First-principles data

| formula | symmetry | case | expt. | method | result |
|---|---|---|---|---|---|
| Ga4PAs3 | R3m | Te substituting for As (site 1 of 3), 8.33% Te | - | DFT (PBEsol) | lattice parameter a 4.000 Å; c-axis lattice parameter 39.17 Å; mean dopant-site bond length (CN = 4) 2.670 Å; volumetric strain based on volume per atom 2.781 % |
| ordered Mg0.25Zn0.75O | #215 | substitutional copper impurity at the zinc site (Cu_Zn), on 1 of 12 sublattice sites | - | DFT (PBE) | lattice parameter a 4.616 Å; mean dopant-site bond length (CN = 4) 2.009 Å; volumetric strain based on volume per atom -0.265 % |
| B2 RuSi | - | substitutional arsenic impurity at the silicon site (As_Si), on 1 of 16 sublattice sites | - | DFT (PBEsol) | lattice parameter a 2.919 Å; mean dopant-site bond length (CN = 8) 2.551 Å; volumetric strain based on volume per atom 0.802 % |
| rutile GeO2 | #136 | - | a = 4.4, c = 2.9 Å (tetragonal), density 6.277 g/cm³ (rutile) | DFT-LDA | lattice parameter a 4.383 Å; c-axis lattice parameter 2.873 Å; calculated density 6.296 g/cm^3; ⟨dNN⟩ 1.875 Å; average distance from Ge to its 6 nearest neighbors 1.881 Å |